First-principles data

Neutral interstitial N (N_i) in HfZr2N3 in P-3m1 (supercell size: 24 atoms) was studied in DFT-LDA, where its electronic density of states near the Fermi level (within about 0.4 eV) equals 0.253 states/eV per atom. Within DFT-LDA, beta-Pt2Si is found to have an electronic density of states near the Fermi level (within about 0.4 eV) of 0.224 states/eV per atom. An atomically thin sheet of Hf2Sn2TeS3Se4 was studied in WC (remark: doubtful), where its conduction band minimum below the vacuum level equals 5.91 eV. Within PW91, Si3Ge2C in Pm (remark: doubtful: it includes the strain energy of another functional's geometry) is found to have an E_f of 0.31 eV atom⁻¹.